Simulation summary

Q: What does HSE06 on r2SCAN geometries give for an O atom (bonded to 2 Ga and 2 Zn; 3.46 Å from the defect) at an O vacancy holding one H (charge -1; as H on metal; the missing O was bonded to 2 Ga and 2 Zn; nearest metals Ga at 1.7 Å, Zn at 2.1 Å, Ga at 2.3 Å, Zn at 2.4 Å and Zn at 2.8 Å) in a-GaZnO (Ga:Zn = 1:1) (remark: such values missed their lab check; a learned potential made the glass; it may ionize in a larger cell; metals trap two of the electrons)?
A: The ¹⁷O quadrupole coupling constant (C_Q) is -3.26 MHz.

Q: What does r²SCAN give for an O atom (bonded to 2 Ga and 1 Zn at 1.85 to 2.03 Å) in a-GaZnO (Ga:Zn = 2:1) (sample 5, generated by quenching, no defect introduced) (remark: such values missed their lab check; a learned potential made the glass)?
A: The ¹⁷O quadrupole coupling constant (C_Q) is 5.10 MHz and the quadrupolar asymmetry parameter ηQ is 0.64.

Task: estimate the r²SCAN result for an O atom (bonded to 3 Ga; 1.68 Å from the defect) at interstitial H (charge +1; as a hydroxyl; nearest metals Ga at 2.3 Å, Ga at 2.4 Å, Ga at 2.7 Å, Ga at 2.9 Å and Ga at 3.0 Å) in a-GaZnO (Ga:Zn = 5:1) (remark: such values missed their lab check; a learned potential made the glass).
Answer: ¹⁷O quadrupole coupling constant (C_Q) 3.80 MHz and quadrupolar asymmetry parameter ηQ 0.81

Task: estimate the r²SCAN result for an O atom (bonded to 2 In and 2 Zn; to 1 In and 3 Zn without the defect; 2.58 Å from the defect) at an O vacancy holding one H (charge +1; as H on metal; the missing O was bonded to 1 In and 2 Zn; nearest metals Zn at 1.9 Å, Zn at 2.0 Å, In at 2.3 Å, Zn at 2.8 Å and Zn at 3.1 Å) in amorphous In-Ga-Zn oxide (In:Ga:Zn = 5:1:6) (remark: such values missed their lab check; a learned potential made the glass; includes a lasting rearrangement of the glass).
Answer: ¹⁷O quadrupole coupling constant (C_Q) 1.46 MHz and quadrupolar asymmetry parameter ηQ 0.87

Task: estimate the HSE06 on r2SCAN geometries result for an O atom (bonded to 3 In; 3.38 Å from the defect) at interstitial H (charge -1; as a hydroxyl; nearest metals In at 2.1 Å, In at 2.4 Å, In at 2.4 Å, In at 2.7 Å and In at 2.8 Å) in amorphous In-Ga oxide (In:Ga = 2:1) (remark: such values missed their lab check; a learned potential made the glass; the structure isn't a minimum in HSE06; it may ionize in a larger cell; metals trap two of the electrons, and in HSE06 such forms are almost never as stable as charge +1).
Answer: ¹⁷O quadrupole coupling constant (C_Q) 4.75 MHz

Q: What does HSE06 on r2SCAN geometries give for an O atom (bonded to 3 Ga; 3.17 Å from the defect) at an O vacancy holding one H (charge +1; as H on metal; the missing O was bonded to 2 Ga; nearest metals Ga at 1.8 Å, Ga at 2.4 Å, Zn at 2.7 Å, Ga at 2.9 Å and Zn at 3.0 Å) in a-InGaZnO (In:Ga:Zn = 1:4:1) (remark: such values missed their lab check; a learned potential made the glass; the sign means little, as η is near 1)?
A: The ¹⁷O quadrupole coupling constant (C_Q) is 5.61 MHz.

Task: estimate the HSE06 on r2SCAN geometries result for an O atom (bonded to 3 In and 1 Zn; 3.35 Å from the defect) at an O vacancy (charge 0; the missing O was bonded to 3 In; nearest metals In at 1.7 Å, In at 2.1 Å, In at 3.4 Å, In at 3.6 Å and In at 3.8 Å) in a-InZnO (In:Zn = 2:1) (remark: such values missed their lab check; a learned potential made the glass; it may ionize in a larger cell).
Answer: ¹⁷O quadrupole coupling constant (C_Q) -2.09 MHz

Task: estimate the r²SCAN result for an O atom (bonded to 3 Ga; 3.08 Å from the defect) (the higher in coupling of 2 such) at an O vacancy holding one H (charge +1; as H on metal; the missing O was bonded to 3 Ga; nearest metals Ga at 1.6 Å, Ga at 2.8 Å, Ga at 3.0 Å, Ga at 3.1 Å and Ga at 3.3 Å) in amorphous Ga2O3 (remark: such values missed their lab check; a learned potential made the glass).
Answer: ¹⁷O quadrupole coupling constant (C_Q) 6.51 MHz and quadrupolar asymmetry parameter ηQ 0.17

Task: estimate the r²SCAN result for an O atom (bonded to 4 Zn at 1.92 to 2.02 Å) in a-InZnO (In:Zn = 1:5) (sample 5, generated by quenching, no defect introduced) (remark: such values missed their lab check; a learned potential made the glass).
Answer: ¹⁷O quadrupole coupling constant (C_Q) 1.53 MHz and quadrupolar asymmetry parameter ηQ 0.20

Task: estimate the r²SCAN result for an O atom (bonded to 3 Ga; 3.99 Å from the defect) at interstitial H (charge -1; as a hydroxyl; nearest metals Ga at 2.4 Å, Ga at 2.6 Å, Ga at 2.7 Å, Ga at 2.7 Å and Ga at 2.8 Å) in a-InGaO (In:Ga = 1:5) (remark: such values missed their lab check; a learned potential made the glass; metals trap two of the electrons, and in HSE06 such forms are almost never as stable as charge +1).
Answer: ¹⁷O quadrupole coupling constant (C_Q) 5.67 MHz and quadrupolar asymmetry parameter ηQ 0.29

Task: estimate the r²SCAN result for an O atom (bonded to 1 In and 2 Ga; to 2 In and 2 Ga without the defect; 2.63 Å from the defect) at interstitial H (charge +1; as a hydroxyl; nearest metals Ga at 2.4 Å, Zn at 2.4 Å, Zn at 2.6 Å, In at 2.6 Å and In at 2.7 Å) in a-InGaZnO (In:Ga:Zn = 3:2:1) (remark: such values missed their lab check; a learned potential made the glass).
Answer: ¹⁷O quadrupole coupling constant (C_Q) 5.07 MHz and quadrupolar asymmetry parameter ηQ 0.71

Task: estimate the HSE06 on r2SCAN geometries result for an O atom (bonded to 1 In, 1 Ga and 1 Zn at 1.80 to 2.15 Å) in amorphous In-Ga-Zn oxide (In:Ga:Zn = 4:1:1) (defect-free, quenched sample 6) (remark: such values missed their lab check; a learned potential made the glass).
Answer: ¹⁷O quadrupole coupling constant (C_Q) 6.01 MHz

Q: What does HSE06 on r2SCAN geometries give for an O atom (bonded to 2 In and 2 Zn; 2.95 Å from the defect) at interstitial H (charge -1; as H on metal; nearest metals Zn at 1.6 Å, In at 2.2 Å, Zn at 2.4 Å, Zn at 3.1 Å and In at 3.3 Å) in a-InZnO (In:Zn = 1:2) (remark: such values missed their lab check; a learned potential made the glass; usually not the lowest form at this charge)?
A: The ¹⁷O quadrupole coupling constant (C_Q) is -2.70 MHz.

Task: estimate the r²SCAN result for an O atom (bonded to 1 Ga and 3 Zn; to 1 Ga and 2 Zn without the defect; 2.87 Å from the defect) at interstitial H (charge +1; as a hydroxyl; nearest metals In at 2.5 Å, Zn at 2.5 Å, Zn at 2.5 Å, Ga at 2.8 Å and Zn at 3.1 Å) in amorphous InGaZnO4 (remark: such values missed their lab check; a learned potential made the glass).
Answer: ¹⁷O quadrupole coupling constant (C_Q) 3.77 MHz and quadrupolar asymmetry parameter ηQ 0.34

Q: What does LAK on r2SCAN geometries give for an O atom (bonded to 4 In; 2.23 Å from the defect) at interstitial H (charge -1; as H on metal; nearest metals Ga at 1.5 Å, In at 2.0 Å, In at 2.8 Å, Ga at 3.1 Å and In at 3.5 Å) in amorphous In-Ga oxide (In:Ga = 1:1) (remark: such values missed their lab check; a learned potential made the glass; usually not the lowest form at this charge)?
A: The ¹⁷O quadrupole coupling constant (C_Q) is 1.90 MHz.

Q: What does r²SCAN give for an O atom (bonded to 4 In; 2.34 Å from the defect) at interstitial H (charge +1; as a hydroxyl; nearest metals In at 2.5 Å, In at 2.6 Å, In at 2.6 Å, In at 3.0 Å and In at 3.4 Å) in amorphous In2O3 (remark: such values missed their lab check; a learned potential made the glass; the sign means little, as η is near 1)?
A: The ¹⁷O quadrupole coupling constant (C_Q) is 1.24 MHz and the quadrupolar asymmetry parameter ηQ is 0.99.

Q: What does HSE06 on r2SCAN geometries give for an O atom (bonded to 3 Ga and 1 Zn at 1.87 to 2.50 Å) in a-InGaZnO (In:Ga:Zn = 2:3:1) (sample 4, generated by quenching, no defect introduced) (remark: such values missed their lab check; a learned potential made the glass)?
A: The ¹⁷O quadrupole coupling constant (C_Q) is 4.67 MHz.

Q: What does HSE06 on r2SCAN geometries give for an O atom (bonded to 1 In and 2 Ga; 3.82 Å from the defect) at interstitial H (charge +1; as a hydroxyl; nearest metals Ga at 2.4 Å, In at 2.6 Å, In at 2.7 Å, In at 3.0 Å and Ga at 3.1 Å) in amorphous In-Ga oxide (In:Ga = 1:2) (remark: such values missed their lab check; a learned potential made the glass)?
A: The ¹⁷O quadrupole coupling constant (C_Q) is 5.29 MHz.

Q: What does LAK on r2SCAN geometries give for an O atom (bonded to 1 In and 2 Ga; 2.87 Å from the defect) at an O vacancy with one H 2.1 Å away (charge -1; as H on metal; the missing O was bonded to 2 Ga and 1 Zn; the metals nearest to the vacant site are Ga at 1.6 Å, Zn at 1.9 Å, Ga at 1.9 Å, Ga at 2.7 Å and Zn at 3.4 Å) in a-InGaZnO (In:Ga:Zn = 2:1:1) (remark: such values missed their lab check; a learned potential made the glass; it may ionize in a larger cell; metals trap two of the electrons, and in HSE06 such forms are almost never as stable as charge +1)?
A: The ¹⁷O quadrupole coupling constant (C_Q) is 4.51 MHz.

Q: What does HSE06 on r2SCAN geometries give for an O atom (bonded to 1 In and 2 Ga at 1.82 to 2.25 Å) in a-InGaZnO (In:Ga:Zn = 3:1:1) (sample 7, generated by quenching, no defect introduced) (remark: such values missed their lab check; a learned potential made the glass)?
A: The ¹⁷O quadrupole coupling constant (C_Q) is 4.10 MHz.

Task: estimate the HSE06 on r2SCAN geometries result for an O atom (bonded to 4 Zn at 1.86 to 2.08 Å) in a-GaZnO (Ga:Zn = 1:5) (sample 4, generated by quenching, no defect introduced) (remark: such values missed their lab check; a learned potential made the glass).
Answer: ¹⁷O quadrupole coupling constant (C_Q) 2.86 MHz

Task: estimate the HSE06 on r2SCAN geometries result for an O atom (bonded to 4 In; 3.35 Å from the defect) at an O vacancy (charge 0; the missing O was bonded to 3 In; nearest metals In at 1.8 Å, In at 1.9 Å, In at 2.2 Å, Zn at 3.4 Å and Zn at 3.5 Å) in a-InZnO (In:Zn = 5:1) (remark: such values missed their lab check; a learned potential made the glass; it may ionize in a larger cell; includes a lasting rearrangement of the glass).
Answer: ¹⁷O quadrupole coupling constant (C_Q) 3.04 MHz

Task: estimate the r²SCAN result for an O atom (bonded to 1 In and 2 Ga; 2.84 Å from the defect) at an O vacancy holding one H (charge +1; as H on metal; the missing O was bonded to 2 Ga and 1 Zn; nearest metals Ga at 1.7 Å, Zn at 2.2 Å, Ga at 2.9 Å, Ga at 3.0 Å and Zn at 3.3 Å) in a-InGaZnO (In:Ga:Zn = 1:2:1) (remark: such values missed their lab check; a learned potential made the glass; includes a lasting rearrangement of the glass).
Answer: ¹⁷O quadrupole coupling constant (C_Q) 6.01 MHz and quadrupolar asymmetry parameter ηQ 0.57

Task: estimate the HSE06 on r2SCAN geometries result for an O atom (bonded to 1 In and 3 Zn at 2.02 to 2.23 Å) in amorphous In-Zn oxide (In:Zn = 1:1) (defect-free, quenched sample 6) (remark: such values missed their lab check; a learned potential made the glass).
Answer: ¹⁷O quadrupole coupling constant (C_Q) 3.29 MHz